First-principles data

amorphous HfO2 on an amorphous SiO2 substrate, model's 23 Hf atoms bonded to six O in the amorphous HfO2 in a stack by PBEsol on HSE06 geometries (remark: atoms' shifts narrowly missed their lab check; one small model of the interface; the frozen core made Hf's shifts 21% too large in test molecules) -> mean initial-state Hf 4f binding-energy shift (relative to the mean line inside the amorphous HfO2) 0.00 eV, lowest initial-state Hf 4f binding-energy shift (relative to the mean line inside the amorphous HfO2) -0.38 eV, highest initial-state Hf 4f binding-energy shift (relative to the mean line inside the amorphous HfO2) 0.68 eV
CH4* on Hf/N-terminated HfN(100) by optB88-vdW//rev-vdW-DF2 (remark: the same calculation in rev-vdW-DF2 missed its lab check on binding energies; the program warned about an electronic state) -> harmonic free energy of adsorption at 10 Pa (200 °C) 0.67 eV, harmonic free energy of adsorption at 10 Pa (300 °C) 0.85 eV, harmonic free energy of adsorption at 10 Pa (400 °C) 1.03 eV
amorphous SiOC (9 at.% C, no H, modeled as Si42C10O64), reaction Si-C + HF → Si-F + H-C of one molecule with one Si-C bond, at one 1.98 Å bond picked for a low product, with the attacked Si bonded to 3 O and 1 C, and the leaving C to 4 Si at angles of 108°, 108° and 120° to the bond by r2SCAN+rVV10 (remark: this method missed its lab check on reaction energies; the glass is a bond-switching model) -> reaction energy (from the free gas and the empty glass, negative if favourable) -2.62 eV
the gas-phase dissociation Ga(CH2Ph)Cl2⁻ → GaCl2 + CH2Ph⁻ by ωB97M-V//ωB97X-D3(BJ) (remark: not checked against measurements) -> dissociation energy at 0 K 3.19 eV
α-In2Se3-like monolayer In2S3, fixed-cell homogeneous polarization reversal path at a biaxial strain of -4% by r2SCAN+rVV10 (remark: not checked against measurements) -> switching barrier 4.75 meV per 5-atom cell
amorphous In-Ga-Zn oxide (In:Ga:Zn = 1:1:4), Zn atom (neighbours O at 1.99, 2.00, 2.07 and 2.16 Å; H at 1.87 Å; nearest metal Zn at 2.99 Å; 1.87 Å from the defect) at an O vacancy holding two H (charge +1; as two H on metals; the missing O was bonded to 2 In and 2 Zn; nearest metals Zn at 2.0 Å, In at 2.0 Å, Zn at 2.2 Å, In at 2.9 Å and Ga at 3.0 Å) by HSE06 on r2SCAN geometries (remark: a learned potential made the glass; the structure isn't a minimum in HSE06; this form is never the stable one in HSE06) -> net s spin on the atom (in its PAW sphere) -0.004 electrons, net p spin on the atom (in its PAW sphere) 0.010 electrons, net d spin on the atom (in its PAW sphere) 0.030 electrons
reaction Al(acac)(CH3)2* → Al(CH3)2* + acac* on Al-terminated θ-CuAl2(001), acac: acetylacetonate by harmonic transition-state theory on RPBE//rev-vdW-DF2 -> log10 of the forward rate constant in s⁻¹ (200 °C) 2.8, log10 of the forward rate constant in s⁻¹ (300 °C) 4.6, log10 of the forward rate constant in s⁻¹ (400 °C) 5.8, log10 of the reaction probability per collision from the gas (300 °C) -14.0
the gas-phase dissociative ionization e⁻ + O2CH → HCO + O⁺ + 2 e⁻, parent molecule: the neutral radical of the formato ligand by r2SCAN-D4//ωB97X-D3(BJ) (remark: not checked against measurements) -> thermochemical threshold energy at 0 K 18.28 eV
non-crystalline Al2O3 with 7.2 F atoms per square nanometre, reaction Al* + 3 F* + 2 HCl(g) → Al vacancy + AlFCl2(g) + 2 HF(g) at a top Al atom (originally bonded to 2 O and 2 F), lateral cell area of 1.11 nm² by HSE06-D3(BJ)//r2SCAN+rVV10 (remark: r2SCAN+rVV10 missed its lab check on which materials etch; one patch of a glass that a learned potential made; the surface is metastable, as it has a lower form) -> overall reaction energy per atom removed 3.52 eV
ring opening of cyclic C6* to a C6* chain on the Si-terminated NiSi2(111) surface, chain-C6: a chain of bare carbon atoms, ring-C6: a ring of bare carbon atoms by r2SCAN+rVV10//rev-vdW-DF2 (remark: not checked against measurements; the surface itself rearranges) -> reaction energy (each species adsorbed separately) -1.69 eV
amorphous In-Ga-Zn oxide (In:Ga:Zn = 1:2:1), In atom (neighbours O at 2.06, 2.10, 2.12, 2.16, 2.40 and 2.64 Å; nearest metal Ga at 3.18 Å; 4.85 Å from the defect) at an O vacancy (charge +1; the missing O was bonded to 1 In, 1 Ga and 1 Zn; nearest metals Ga at 1.9 Å, Zn at 2.0 Å, In at 2.9 Å, Ga at 3.1 Å and Ga at 3.2 Å) by LAK on r2SCAN geometries (remark: a learned potential made the glass; this form is never the stable one in HSE06) -> net s spin on the atom (in its PAW sphere) 0.002 electrons, net p spin on the atom (in its PAW sphere) 0.001 electrons, net d spin on the atom (in its PAW sphere) 0.001 electrons
bare Cu(111) surface relative to amorphous SiO2 with 4.1 OH nm⁻², initial uptake of dichlorobis(cyclopentadienyl)hafnium after the inhibitor aniline (100 Pa; a full layer wherever it stays), at 10 Pa precursor by transition-state theory on optB88-vdW//r2SCAN+rVV10 (no better than guessing on published processes) (remark: r2SCAN+rVV10 missed its lab check on sticking probabilities; first steps on ideal surfaces, not a film's selectivity; one patch of a glass that a learned potential made; the limits are for a further step that takes 1 s or no time; the reference surface relaxed to a lower form; the slab has a lower form; this approach missed its lab check on selectivity; uptake on Cu(111) may be too low; uptake on SiO2 may be too low) -> lower limit of log10 of the uptake rate on Cu(111) over that on SiO2 (150 °C) -9.2, lower limit of log10 of the uptake rate on Cu(111) over that on SiO2 (250 °C) -8.5, lower limit of log10 of the uptake rate on Cu(111) over that on SiO2 (350 °C) -7.0, upper limit of log10 of the uptake rate on Cu(111) over that on SiO2 (150 °C) -0.9, upper limit of log10 of the uptake rate on Cu(111) over that on SiO2 (250 °C) -0.4, upper limit of log10 of the uptake rate on Cu(111) over that on SiO2 (350 °C) 0.0
β-Ga2O3 in C2/m, C on O's site, on the O site with 3 Ga neighbours at a mean 1.87 Å, net spin 0 μB at charge 0 and 1 μB at charge -1 by DFT-HSE06 (remark: one vibration describes it poorly; such values missed their lab check) -> Huang Rhys factor (charge 0, from the geometry of charge -1) 23, effective phonon energy (charge 0, along the 0/-1 configuration coordinate) 73 meV, effective phonon energy (charge -1, along the 0/-1 configuration coordinate) 35 meV
amorphous HfO2 film surface with an areal OH density of 6.7/nm², reaction O-H* + SnCl4 → O-SnCl3* + HCl, lateral cell area: 1.19 nm² by HSE06-D3(BJ)//r2SCAN+rVV10 (remark: not checked against measurements; one patch of a glass that a learned potential made) -> reaction energy (from the separated reactants to the adsorbed products) -0.74 eV, reaction energy (from the separated reactants to the separated products) -0.63 eV, desorption energy of the gaseous product 0.11 eV
Si(111), with one H on each top Si atom, reaction Si-H* + AlMe3 → Si-AlMe2* + CH4 (ligand exchange on a hydrogen-ended surface), 1.15 nm² cell by HSE06-D3(BJ)//r2SCAN+rVV10 with a CCSD(T) cluster correction (remark: not checked against measurements) -> adsorption energy before reaction (negative if bound) -0.49 eV, reaction energy (from the separated reactants to the separated products) -0.74 eV, reaction energy (from the separated reactants to the adsorbed products, before desorption) -0.91 eV, desorption energy of the gaseous product 0.16 eV
pristine Ru(0001), reaction [C6H17N2Si]* + Hf(NMe2)4 → NMe2* + [C6H17N2Si]Hf(NMe2)3* (Hf(NMe2)4 = tetrakis(dimethylamido)hafnium) at a full inhibitor layer of bis(dimethylamino)dimethylsilane (bound by SiMe2(NMe2)2 → SiC6H17N2* + ½ H2; 1.9 per nm²), 10 Pa gas pressure, 1.57 nm² cell by transition-state theory on rev-vdW-DF2//r2SCAN+rVV10 (remark: not checked against measurements; from a constrained structure, not a true saddle; the final products' energy is unknown; with estimated vibrations) -> log10 of the net rate per site in s⁻¹, ignoring competing reactions (150 °C) -30.5, log10 of the net rate per site in s⁻¹, ignoring competing reactions (250 °C) -26.0, log10 of the net rate per site in s⁻¹, ignoring competing reactions (350 °C) -22.9
P–Lu pair (neutral atoms, isolated), state: lowest found, ratio: interaction energy / unscreened nuclear repulsion energy by scalar-relativistic r2SCAN (remark: not checked against measurements) -> screening function (1.2 Å apart) 0.00374, screening function (1.3 Å apart) 0.00259, screening function (1.4 Å apart) 0.00178, screening function (1.5 Å apart) 0.00118, screening function (1.6 Å apart) 0.000726, screening function (1.8 Å apart) 8.77e-05
SiO2(101) (α-cristobalite, single SiOH: 4.9 nm⁻²), Ru atom (in C7H11Ru; bonded to 5 C, and to 2 O of the surface) of the adsorbed product of the step O-H* + Ru(EtCp)(dmpd) → O-Ru(dmpd)* + EtCpH (dmpd = 2,4-dimethylpentadienyl), adsorbed at a surface density of 0.61 × 10¹⁴ per cm² by PBEsol ΔSCF on r2SCAN+rVV10 geometries (remark: not checked against measurements; the product may have lower forms; less sure for a transition metal in a compound) -> core-level Ru 3d5/2 binding-energy shift (relative to Ru bonded to 10 C in gaseous Ru(EtCp)(dmpd)) 0.82 eV
amorphous InGaO_x (In/Ga = 3/1), O atom (bonded to 2 In and 1 Ga; 3.85 Å from the defect) at interstitial H (charge +1; as a hydroxyl; nearest metals In at 2.4 Å, Ga at 2.6 Å, In at 2.7 Å, In at 2.9 Å and Ga at 3.2 Å) by LAK on r2SCAN geometries (remark: such values missed their lab check; a learned potential made the glass) -> quadrupole coupling C_Q of ¹⁷O 5.54 MHz
gas-phase dissociative electron attachment e⁻ + Si(OMe)(OEt) → Si(OEt) + OCH3⁻ by ωB97M-V//ωB97X-D3(BJ) (remark: not checked against measurements) -> thermochemical threshold energy at 0 K 3.32 eV
the reaction CH2C* → CH2* + C* on Ni-terminated δ-Ni2Si(100) (axes b < a < c) by harmonic transition-state theory on rev-vdW-DF2 (remark: this method missed its lab check on barriers) -> log10 of the forward rate constant in s⁻¹ (200 °C) -4.1, log10 of the forward rate constant in s⁻¹ (300 °C) -1.2, log10 of the forward rate constant in s⁻¹ (400 °C) 0.9, log10 of the backward rate constant in s⁻¹ (300 °C, per site at unit coverages) 8.6
RuAl (ruthenium aluminide) in Pm-3m, isolated 0.78 nm thick (111) slab, ordered array of 6.5 nitrogen adatoms per nm² on the upper face of 9 atomic layers ending in aluminum on both sides by PBEsol on rescaled r2SCAN geometries -> density of states at the Fermi level (per atom of the conductor) 0.524 states/(eV atom)
tantalum-doped 2H-WSe2 (P63/mmc) at a doping level of 3.2×10²⁰ atoms/cm³ (2% W-site substitution), layered crystal in bulk form, neutral dopant superlattice, r2SCAN+rVV10 cell parameters of the undoped host, SOC excluded by r2SCAN on r2SCAN+rVV10 geometries (remark: the same calculation in HSE06 missed its lab check; the sampled k-points may miss some valleys) -> optical effective mass (undoped host with as many holes in jellium) 0.858 m_e, unscreened plasma energy (undoped host with as many holes in jellium) 0.720 eV
pristine W(110), dicarbonyl(methylcyclopentadienyl)(nitrosyl)molybdenum adsorbed on a full inhibitor layer of aniline (bound by aniline → C6H6N* + ½ H2; 2.0 per nm²), less one molecule per cell,, lateral cell area: 1.48 nm² by r2SCAN+rVV10 (remark: the adsorbed molecule has taken so much charge that it has all but reacted) -> shortest distance from the molecule's O to the surface's W 2.08 Å, shortest distance from the molecule's N to the surface's W 2.09 Å, shortest distance from the molecule's C to the surface's W 2.13 Å, height of the precursor's Mo above the undisturbed layer's top heavy atom 0.0 Å, net Bader charge of the adsorbed molecule -3.41 e
amorphous Al2O3 film between (110)-oriented tungsten electrodes, O atom (bonded to 2 Al at 1.81 Å and 1 W at 2.12 Å; 2.1 Å into the amorphous Al2O3 from the electrode's outer plane) in a stack by PBEsol ΔSCF on r2SCAN geometries (remark: atoms' shifts narrowly missed their lab check; one small model of the interface; the stack has a lower, rebuilt form; the shift's zero is unsure by a few tenths of an eV) -> core-level O 1s binding-energy shift (relative to the mean line 3 to 5.5 Å from the metal in the amorphous Al2O3) -1.36 eV, initial-state part of the O 1s shift (relative to the mean line 3 to 5.5 Å from the metal in the amorphous Al2O3) -0.27 eV, final-state (screening) part of the O 1s shift (relative to the mean line 3 to 5.5 Å from the metal in the amorphous Al2O3) -1.09 eV
polar orthorhombic ZrO2 (space group Pca2₁), in-plane cell vectors of the polar phase's (111) plane scaled by -2% biaxial strain, own orientation of lowest energy by r2SCAN+rVV10 (remark: not checked against measurements) -> energy relative to the polar Pca21 film -0.4 meV per formula unit
In2O3 with an amorphous structure, In atom (bonded to 5 O at 2.06 to 2.22 Å) (the higher in coupling of 2 such), sample 3, generated by quenching, no defect introduced by DFT-r2SCAN (remark: such values missed their lab check, which had only other elements; a learned potential made the glass) -> quadrupole coupling C_Q of ¹¹⁵In 328 MHz, field-gradient asymmetry η 0.43
clean W(110) vs. a-Si3N4, σ(NH2) = 4.3 nm⁻², σ(NH) = 4.3 nm⁻², initial uptake of MoCl5 after the inhibitor dichlorodimethylsilane (100 Pa; a layer with a one-molecule gap in each cell wherever it stays), at 10 Pa precursor by transition-state theory on rev-vdW-DF2//r2SCAN+rVV10 (no better than guessing on published processes) (remark: this method missed its lab check on sticking probabilities; first steps on ideal surfaces, not a film's selectivity; one patch of a glass that a learned potential made; the slab has a lower form; this approach missed its lab check on selectivity; uptake on Si3N4 may be too low; uptake on W(110) may be too high) -> log10 of the uptake rate on W(110) over that on Si3N4 (250 °C) 6.6, log10 of the uptake rate on W(110) over that on Si3N4 (400 °C) 6.5, log10 of the uptake rate on W(110) over that on Si3N4 (550 °C) 6.4
SiH3CH3 adsorbed on Co/Si-terminated CoSi(100) by optB88-vdW//rev-vdW-DF2 (remark: the same calculation in rev-vdW-DF2 missed its lab check on binding energies) -> harmonic free energy of adsorption at 10 Pa (200 °C) 0.09 eV, harmonic free energy of adsorption at 10 Pa (300 °C) 0.33 eV, harmonic free energy of adsorption at 10 Pa (400 °C) 0.58 eV
anatase TiO2, (001) film strained 50% of the way to the lattice of SrRuO3, space group I41/amd by DFT-PBEsol (remark: not checked against measurements) -> lowest zone-center optical phonon (24-atom cell, no LO-TO splitting) 50 cm-1, highest zone-center optical phonon (24-atom cell, no LO-TO splitting) 774 cm-1
reaction [Ru(NH2OH)(H2O)5]²⁺ ⇌ [Ru(NH2OH)(OH)(H2O)4]⁺ + H⁺ in aqueous solution, ligand, in any protonation state: hydroxylamine by DLPNO-CCSD(T)/CBS//B3LYP-D4 plus ωB97M-V/SMD solvation with no outer waters and a literature proton hydration energy (remark: the same calculation in ωB97M-V/SMD missed its lab check; the method's mean absolute error on like measurements is 4.4 log units) -> pKa at 25 °C 8.1
polar Pca2₁ phase of Hf0.5Zr0.5O2 with 12.5 cat.% Ti, relaxed lattice parameters and positions (zero stress), one Hf14Zr14Ti4O64 SQS, no configurational averaging by DFT (LDA) -> mean static permittivity (at fixed strain) 26.3, static permittivity along the long axis a (at fixed strain) 23.1, static permittivity along b (at fixed strain) 29.2, static permittivity along the polar axis c (at fixed strain) 26.7